DFT results

An ordered monolayer of the amine C10H6F17N (R-NH2 → RNH2*, R = 1H,1H,2H,2H-perfluorodecyl) on bare m-ZrO2(001) surface was studied in optB88-vdW on rev-vdW-DF2 geometries (remark: this kind of calculation missed its lab check; at one density or more, includes a rearrangement of the surface), where its grafting density σ with minimum energy per molecule (σ = 1.86, 2.48 or 3.73) equals 2.48 molecules/nm². Within r2SCAN-D4//rev-vdW-DF2, the sublimation Al2(hmds)2(Me)2(NH2)2(s) → Al2(hmds)2(Me)2(NH2)2(g) (molecular crystal, P21/c symmetry, primitive-cell Z = 2, hypothetical structure with the Ga analogue as template) (remark: the same calculation in rev-vdW-DF2 missed its lab check on differences between like compounds) is found to have a static sublimation energy without vibrational contributions of 140.8 kJ/mol, an enthalpy change on sublimation at 298 K of 136.5 kJ/mol and a dispersion component (D4) of the static energy of sublimation of 96.4 kJ/mol. an Nb atom dissolved interstitially in amorphous Ti42Si8N50 (starting positions at the largest voids, after relaxation, mean over sites) was studied in RPBE on r2SCAN geometries (remark: the same calculation in r2SCAN missed its lab check; a learned potential made the glass; some hops end in hardly any well; single hops understate the barrier to diffusion), where its smallest single-jump activation barrier equals 1.34 eV and its solution energy at the saddle point of the lowest-barrier hop, relative to bulk Nb equals 1.27 eV. Within LAK on r2SCAN geometries, a Ga atom (bonded to 4 O at 1.82 to 1.90 Å) (the lower in coupling of 2 such) in amorphous Ga-Zn oxide (Ga:Zn = 2:1) (defect-free, quenched sample 4) (remark: such values missed their lab check; a learned potential made the glass) is found to have a ⁷¹Ga C_Q of -16.7 MHz. the reaction Ni(tmeda)Cl2* → Ni(CH3N(CH2)CH2CH2N(CH3)CH3)Cl2* + H* on Ni/Si-terminated NiSi(111) precovered with 5.2 Cl per nm² (1.54 nm² cell, tmeda: tetramethylethylenediamine) was studied in rev-vdW-DF2 (remark: this method missed its lab check on clean surfaces' barriers; the layer rearranges into a higher form than its reference, and a lower one may exist; the search may have missed a lower arrangement of the layer), where its activation energy (E_a) relative to the adsorbed reactant state equals 1.91 eV and its apparent activation energy relative to the gas-phase reactant equals 0.71 eV. the elementary step SiH2Cl2* → SiHCl2* + H* on the Si termination of tetragonal WSi2(112) at 12.9 nm⁻² O precoverage (surface cell area 1.24 nm²) was studied in optB88-vdW//rev-vdW-DF2 (remark: not checked against measurements; the surface itself rearranges; may include a further rebuilding of the surface), where its energy of reaction with all species adsorbed separately equals -0.25 eV. An O atom (bonded to 3 Zn at 1.87 to 1.91 Å) in amorphous ternary oxide containing gallium and zinc in a mole ratio of 1 to 2 (pristine, quenched model 7) was studied in r2SCAN with semicore states (remark: such values missed their lab check; a learned potential made the glass), where its oxygen-17 quadrupolar coupling C_Q equals 3.68 MHz. scandium trialuminide [Pm-3m, no. 221] (L1_2, strain applied along the (100) plane normal, no lateral relaxation) was studied in r2SCAN, where its minimum phonon frequency over q-points commensurate with a small supercell at a tensile strain of 9% (excluding acoustic modes at Γ, imaginary given as negative) equals 3.25 THz and its minimum phonon frequency over q-points commensurate with a small supercell at a tensile strain of 12% (excluding acoustic modes at Γ, imaginary given as negative) equals 1.70 THz. a zero-bias MIM junction of FE ZrO2(001) (Pca2_1) with Re(0001) on both sides (thickness 8 cation layers, hcp-Re strained to the film's in-plane lattice, single domain, abrupt interfaces, cubic fluorite as the polarization reference) was studied in r2SCAN+rVV10 (remark: not checked against measurements; the electrode is strained by up to 6.0%), where its E_⊥ in the film (normal to the film plane, negative if opposing P) equals 5.1 MV/cm. Within r2SCAN, an O vacancy with one H 2.2 Å away (charge 0; as H on metal; the missing O was bonded to 2 Ga and 1 Zn; the metals nearest to the vacant site are Ga at 1.9 Å, Zn at 2.5 Å, Ga at 2.7 Å, Zn at 3.1 Å and Zn at 3.2 Å) in amorphous In-Ga-Zn-O (In:Ga:Zn = 1:1:2) (remark: not checked against measurements; a learned potential made the glass; this form is never the stable one in HSE06) is found to have an rms width of the whole ESR spectrum from In, Ga and H hyperfine coupling of 83.1 mT, a standard deviation of the complete electron paramagnetic resonance line shape from hyperfine coupling to all indium, gallium and hydrogen nuclei but the single largest contributor of 5.8 mT and a normalized participation ratio of the spin density (~160-atom cell) of 0.030. the second transition state in the aqueous oxidation of the Si-C bond of Si(OH)2F-CH2SiH3 (a cluster model of SiC or SiCO) by H2O2 with F⁻ (3 further explicit waters, etchant at 1 mol/L, its parts already together, multistep oxidation; at this point: C-O forms, Si-C breaks, O-O breaks and H transfer) was studied in ωB97M-V/SMD//B3LYP-D4 (remark: probably too high, as this functional overestimates saddles with a long O-O bond), where its Wiberg bond order between the central Si and the leaving C equals 0.45, its IAO partial charge of the central Si equals 1.87 e and its IAO partial charge of the leaving carbon atom equals -1.00 e. Within r2SCAN, hafnium replacing silicon at the Shockley partial of 90° character in elemental silicon [Fd-3m, no. 227] (Burgers vector 1/6⟨112⟩, line along ⟨110⟩, glide plane (111), core structure: glide set, with the single-period reconstruction, one defect per 15.4 Å of line) (remark: this method missed its lab check) is found to have a defect–dislocation binding energy at E_F = E_V + 0.08 eV, positive for attraction of 1.77 eV and a defect–dislocation binding energy at E_F = E_V + 0.59 eV, positive for attraction of 1.84 eV.